DFT results

hexagonal perovskite Ir<sub>2</sub>NiBa<sub>3</sub>O<sub>9</sub> | r2SCAN | total magnetic moment per atom: 0.40 μ_B/atom
Nb6FeAl (Pm-3) | r2SCAN | middle principal plasma frequency normalised by the highest: 1 | α<sub>sol</sub> (flat surface): 32 % | T<sub>vis</sub> (daylight, 10 nm thick film): 16 % | plasmonic figure of merit −ε′/ε″ at 633 nm: 0.36 | 633 nm reflectivity: 67 % | reflectance difference between polarizations at 633 nm: 0 points